freestanding HfO2 membrane with (101) faces and 8 cation layers, derived from the polar oIII polymorph (Pca2_1), Ps along c, 1 × (OH⁻ on the + face, H⁺ on the − face) adsorbed per cell of area 36 Å² by r2SCAN+rVV10 (remark: not checked against measurements) => ECN of cation layer 7 from the P+ surface 6.5, ECN of cation layer 8 from the P+ surface 5.1
freestanding Hf0.5Zr0.5O2 membrane with (101) faces and 12 cation layers, derived from the polar oIII polymorph (Pca2_1), polarization along c, alternating Hf and Zr planes, 1 F⁻ adsorbed on the positive surface and as many O replaced by F on the negative surface per 37 Å² cell by r2SCAN+rVV10 (remark: not checked against measurements) => ECN of cation layer 7 from the P+ surface 6.8, ECN of cation layer 8 from the P+ surface 6.8, ECN of cation layer 9 from the P+ surface 6.7, ECN of cation layer 10 from the P+ surface 6.8, ECN of cation layer 11 from the P+ surface 6.6, ECN of cation layer 12 from the P+ surface 5.1